First-principles data

formula; case; method; remark; kinetic energy of HfF along the surface normal at t = 13.57 fs [eV]; kinetic energy of HfF along the surface normal at t = 24.88 fs [eV]; kinetic energy of HfF along the surface normal at t = 39.9 fs [eV]; kinetic energy of HfF along the surface normal at t = 56.87 fs [eV]; kinetic energy of HfF along the surface normal at t = 79.72 fs [eV]; kinetic energy of HfF along the surface normal at t = 109.13 fs [eV]
initially bare monoclinic HfO2(-111), then modified (O replaced by 2 F: 0.8 per nm²); recoil ejection of HfF from the surface, kick along the outward normal to the group HfF as a whole with ligands that it shared with its neighbours, which has 5 Hf-O, 1 Hf-F and 1 F-Hf bonds to the surface and whose Hf lies 1.23 Å below the highest atom, 1.31 nm² cell at 0 K, one trajectory after a recoil of 19.28 eV; r2SCAN molecular dynamics; may be off, as the trajectory didn't conserve energy well; 16.95; 13.95; 10.35; 6.98; 3.56; 2.34